Calculated properties

Crystal; Symmetry; Method; Shear modulus [GPa]; Young's modulus [GPa]
Tl2ThTe3; C2/m, No. 12; DFT-r2SCAN; 15; 37